Simulation summary

TlAlPAs in Pmm2, no. 25 | DFT-PBE | E_form -0.17 eV/atom